Within DFT (r2SCAN), rock-salt YBi (Fm-3m) is found to have a magnetic moment of 0.00 μB per atom.

Ga4Nb3O14 (P-1) was studied in DFT (r2SCAN) (remark: the magnetic order is undecided), where its magnetic moment equals 0.05 μB per atom.

In<sub>4</sub>SnSe<sub>2</sub>S<sub>6</sub> (Cm, no. 8) was studied in r2SCAN+rVV10, where its magnetic moment equals 0.00 μB per atom.

Within r2SCAN+U, FeSc<sub>4</sub>V<sub>3</sub>O<sub>16</sub> (P-4m2, no. 115) is found to have a magnetic moment of 0.00 μB per atom.

Within DFT (r2SCAN), Hf<sub>3</sub>In<sub>2</sub>B<sub>4</sub> (P-6m2, no. 187) is found to have a magnetic moment of 0.00 μB per atom.

Within r2SCAN+rVV10, CdZn<sub>4</sub>Te<sub>5</sub> (P3m1, no. 156) is found to have a magnetic moment of 0.00 μB per atom.

Within DFT (r2SCAN), Dy<sub>3</sub>Sc<sub>2</sub>Ga<sub>3</sub>O<sub>12</sub> (I4<sub>1</sub>/acd, no. 142) (remark: 4f moments left out) is found to have a magnetic moment of 0.00 μB per atom.

Within DFT (r2SCAN), Fe<sub>3</sub>Ga<sub>2</sub>Al (Imma, no. 74) is found to have a magnetic moment of 0.00 μB per atom.

Within HSEsol, BaPbSe<sub>2</sub> (C2/c, no. 15) is found to have a magnetic moment of 0.00 μB per atom.

IrPt<sub>3</sub>Si<sub>2</sub> (I-42d, no. 122) was studied in DFT (r2SCAN), where its magnetic moment equals 0.00 μB per atom.

Rb<sub>2</sub>ZrTi<sub>2</sub>O<sub>7</sub> (P2<sub>1</sub>/m, no. 11) was studied in DFT (r2SCAN), where its magnetic moment equals 0.00 μB per atom.

Within DFT (r2SCAN), BaCd<sub>4</sub>Al<sub>12</sub>Te<sub>3</sub>Se<sub>6</sub>S<sub>12</sub> (Fmm2, no. 42) is found to have a magnetic moment of 0.00 μB per atom.

ScSb4Te2 (R-3m) was studied in r2SCAN+D4, where its magnetic moment equals 0.00 μB per atom.

Nd<sub>2</sub>ZnO<sub>4</sub> (P4<sub>2</sub>/ncm, no. 138) was studied in DFT (r2SCAN) (remark: 4f moments left out), where its magnetic moment equals 0.00 μB per atom.

Ca<sub>2</sub>SbN<sub>3</sub> (C2/m, no. 12) was studied in r2SCAN+rVV10, where its magnetic moment equals 0.00 μB per atom.

ScS<sub>2</sub> (C2/m, no. 12) was studied in DFT (r2SCAN), where its magnetic moment equals 0.00 μB per atom.

WMoO<sub>6</sub> (R3m, no. 160) was studied in hybrid DFT (HSE06), where its magnetic moment equals 0.00 μB per atom.

Within DFT (r2SCAN), NaW<sub>3</sub>CN<sub>3</sub> (P-3m1, no. 164) is found to have a magnetic moment of 0.00 μB per atom.

Within r2SCAN+rVV10, full-Heusler LiIrGa<sub>2</sub> is found to have a magnetic moment of 0.00 μB per atom.

BiAsS4 (P21) was studied in r2SCAN+rVV10, where its magnetic moment equals 0.00 μB per atom.

Within r2SCAN+U+rVV10, MoB<sub>2</sub>O<sub>6</sub> (Pbcm, no. 57) is found to have a magnetic moment of 0.00 μB per atom.

Within r2SCAN+rVV10, KRu<sub>4</sub>Ga<sub>2</sub>Al<sub>3</sub> (P4/nmm, no. 129) is found to have a magnetic moment of 0.00 μB per atom.

Within DFT (r2SCAN), CsK<sub>2</sub>Ag<sub>2</sub>H<sub>4</sub>I<sub>4</sub>F<sub>5</sub> (P-42m, no. 111) is found to have a magnetic moment of 0.00 μB per atom.

Within DFT (r2SCAN), Hf<sub>6</sub>Ni<sub>7</sub>Ga<sub>16</sub> (Fm-3m, no. 225) is found to have a magnetic moment of 0.00 μB per atom.

W<sub>3</sub>Al (Fm-3m, no. 225) was studied in DFT (r2SCAN), where its magnetic moment equals 0.00 μB per atom.

Within r2SCAN+U, BiFeO4 (I41md) is found to have a magnetic moment of 0.00 μB per atom.

Mn2Pt5Cd3 (P4/mmm) was studied in DFT (r2SCAN), where its magnetic moment equals 0.00 μB per atom.

Hf<sub>2</sub>Nb<sub>4</sub>Ge<sub>6</sub>Sb<sub>5</sub>Te (P4/nmm, no. 129) was studied in DFT (r2SCAN), where its magnetic moment equals 0.00 μB per atom.

Within DFT (r2SCAN), Ti8Al2SbN4 (Pmm2) is found to have a magnetic moment of 0.00 μB per atom.

Within DFT (r2SCAN), Na4GaVN4 (P21212) is found to have a magnetic moment of 0.00 μB per atom.

AlTi3O8 (C2/m) was studied in r2SCAN+U (remark: the magnetic order is undecided), where its magnetic moment equals 0.08 μB per atom.

VTc<sub>2</sub>As (Fm-3m, no. 225) was studied in r2SCAN+rVV10, where its magnetic moment equals 0.00 μB per atom.